Calculations on AlBP2 in P3m1, no. 156 (+2% uniaxial strain along [11-20]) with LDA yield a computed band gap of 0.32 eV.

Calculations on KRb3Sr4Bi3As in I4mm, no. 107 with rev-vdW-DF2 yield a computed band gap of 0.61 eV.

With r2SCAN+D4, we obtain for K3RbBr4 in Cmmm, no. 65 a computed band gap of 5.03 eV.

Calculations on Ag2SiTeO6 in R3, no. 146 with HSE06 yield a computed band gap of 2.47 eV.

Calculations on Ti4MoWC4 in Pm (+0.75% biaxial strain in the (001) plane) with r²SCAN yield a computed band gap of 0.00 eV.

Calculations on Zn2Sn2AsBi3 in C2 with r2SCAN+D3(BJ)+SOC yield a computed band gap of 0.00 eV.

With WC, we obtain for In2SnGeSe4 in P2/m a computed band gap of 0.00 eV.

Calculations on Ti5Mo3 in Im-3m, no. 229 with PBEsol yield a computed band gap of 0.00 eV. Measurements on Ti0.625Mo0.375 (alloy, bcc, Im-3m) find a band gap of 0 eV (a metal, no gap).

With r2SCAN+D3(BJ)-ATM, we obtain for 8H-SiC (+1.5% uniaxial strain along [1-100]) a computed band gap of 2.03 eV. Experiment gives unstrained SiC (8H, P63mc) a band gap of 2.86 eV (indirect, exciton gap).

With HSE06, we obtain for Hg2SnSiAs4 in I-4, no. 82 a computed band gap of 0.00 eV.

With HSE06, we obtain for Sc3YAl2N6 in P-3m1, no. 164 a computed band gap of 1.15 eV.

With PBEsol, we obtain for TaVPt2 in Fmmm, no. 69 a computed band gap of 0.00 eV.

Calculations on LaAg2Al in Fm-3m with r²SCAN yield a computed band gap of 0.00 eV.

With r2SCANh, we obtain for InGaS2 in P2_1/m, no. 11 a computed band gap of 1.66 eV.

Calculations on Ag2CdSiSe4 in I-42m, no. 121 (-0.5% uniaxial strain along [001]) with B3LYP+SOC yield a computed band gap of 1.44 eV.

With HSE06, we obtain for Na3H2At in I4/mmm, no. 139 a computed band gap of 4.22 eV.

With TASK, we obtain for CsAu in Fm-3m, no. 225 a computed band gap of 4.22 eV. Experiment gives CsAu (CsCl type, Pm-3m) an optical gap of 2.6 eV (298 K).

Calculations on BaZnO2 in R-3m, no. 166 with DD-r2SCANH yield a computed band gap of 5.13 eV.

With HSE06, we obtain for YScCuAg in F-43m, no. 216 (on the lattice of YScAuAg) a computed band gap of 0.00 eV.

Calculations on GeSSe in P-3m1 with LDA+SOC yield a computed band gap of 0.00 eV.

With HSE06, we obtain for Au2TiF6 in P-31m (remark: doubtful: it relaxed to a cell whose proportions differ from the given one's by over 8%) a computed band gap of 2.32 eV.

With HSE06, we obtain for BeIn2SiN4 in I-42m a computed band gap of 2.53 eV.

With SCAN, we obtain for Ca2ZnSi in Amm2, no. 38 a computed band gap of 0.00 eV.

With HSE06, we obtain for Ag2Au3Zn in P4/mmm, no. 123 (on the lattice of Ag2Pd3Zn) a computed band gap of 0.00 eV.